Computed values

Within vdW-DF2, RhSn<sub>2</sub> (Fm-3m) is found to have a C<sub>44</sub> of 17.12 GPa, an isotropic Poisson ratio (VRH) of 0.363, a polycrystalline longitudinal sound velocity of 3.489 km/s, a polycrystalline transverse sound velocity of 1.615 km/s and a θ<sub>D</sub> from elastic constants of 186.3 K.
Pd2Cl5F3 (Cm) (-2.4% biaxial strain in the (001) plane) was studied in LDA (remark: doubtful: the gap is so narrow that the bands may be crossed or inverted), where its calculated direct band gap equals 0.079 eV.
chalcopyrite GaAlN<sub>2</sub> was studied in SCAN (remark: doubtful: it includes the strain energy of another functional's geometry), where its ΔE<sub>f</sub> equals -1.09 eV per atom.
As measured, unstrained Ti2Rh (MoSi2 type, I4/mmm) has a = 3.078, c = 9.882 Å. As measured, unstrained Ti2Rh (phase not stated) has a density of 6.76 g/cm³. Within r2SCAN, Ti<sub>2</sub>Rh (I4/mmm) (-2.4% biaxial strain in the (001) plane) is found to have a lattice parameter a of 2.977 Å, a c-axis length of 10.06 Å, a ρ of 7.400 g cm⁻³, a mean NN distance of 2.658 Å, a shortest center-to-vertex distance in the Rh coordination polyhedron of 2.658 Å and a d<sub>max</sub> from Rh to its first coordination shell of 2.658 Å.
VMnIn (I4mm) was studied in MACE-MPA-0 (machine-learned potential), where its C<sub>44</sub> equals 63.79 GPa, its isotropic Poisson ratio (VRH) equals 0.288, its polycrystalline longitudinal sound velocity equals 4.685 km/s, its polycrystalline transverse sound velocity equals 2.556 km/s and its θ<sub>D</sub> from elastic constants equals 342.4 K.
Within r2SCAN+SOC, FrRbAg<sub>2</sub>Te<sub>2</sub> (P-3m1) (on the lattice of FrKAg2Te2) is found to have a calculated electronic band gap of 0.77 eV.
Be<sub>2</sub>Sn<sub>2</sub>P<sub>3</sub>As (C2) (+2.4% biaxial strain in the (001) plane) was studied in LDA, where its calculated direct band gap equals 0.909 eV.
LiCu2VSe3S (Cm) was studied in HLE16 (remark: doubtful), where its reciprocal of the direction-averaged inverse hole effective mass equals 1.015 m_0.
Within PBEsol, Zn<sub>5</sub>SeS<sub>3</sub>Te (Cm) is found to have a polycrystalline longitudinal sound velocity of 4.730 km/s, a polycrystalline transverse sound velocity of 2.510 km/s and a θ<sub>D</sub> from elastic constants of 300.9 K.
Within PBEsol+D3, C3BrN (P21/m) (at 3 GPa) (remark: without LO-TO splitting) is found to have an ω<sub>max</sub>(Γ) of 2276 cm^-1.
Within HISS, Fe<sub>2</sub>PtPd (P4/mmm) (+2.4% biaxial strain in the (001) plane, other dimensions held) (remark: doubtful: it relaxed to a cell whose proportions differ from the given one's by over 8%) is found to have a net magnetization of 1.89 μB per atom.
Within PET-OMat-S (machine-learned potential), In<sub>4</sub>GaPAs<sub>4</sub> (Imm2) (-0.8% uniaxial strain along [010]) is found to have a minimum optical phonon frequency ω<sub>min</sub> at the Γ point (imaginary modes negative) of 44.08 cm^-1.
Within rVV10, GeBi<sub>2</sub>S<sub>4</sub> (R-3m) is found to have a m<sub>e</sub>* of 0.22 m_0.
Within PET-OMat-S (machine-learned potential), Te₂SeSO₈ (Cm) is found to have an atomic volume of 16.3 Å³/atom.
RuPtCuAl (Pmmm) was studied in HSE06, where its minimum optical phonon frequency ω<sub>min</sub> at the Γ point (imaginary modes negative) equals 102.0 cm^-1.
vanadium digermanide (I4/mmm) was studied in HISS, where its density of states N(E) averaged over approximately E<sub>F</sub> ± 0.2 eV equals 0.301 states/eV per atom and its Fermi-surface average of v<sub>F</sub> equals 6.970 10⁵ m/s.